According to MACE-MPA-0 (machine-learned potential), Mg4SnSiO8 (P2/m) has an E_form of -2.56 eV/atom.